First-principles data

With DFT-r2SCAN, we obtain for Sc4GeSiC (space group Cmcm) a wavelength (dip in reflectance) of 400 nm and a reflectance (dip in reflectance) of 39 %. Calculations on Cr2Ni5Rh2 (space group C2/m, no. 12) with DFT-r2SCAN yield an energy of formation of 0.02 eV/atom. With DFT-r2SCAN, we obtain for BaAg2SiS4 (space group I222, no. 23) a hydrostatic bulk modulus of 41.3 GPa. With DFT-r2SCAN, we obtain for CeFe3B2 (space group Cmmm) a volume of 11.5 Å³/atom.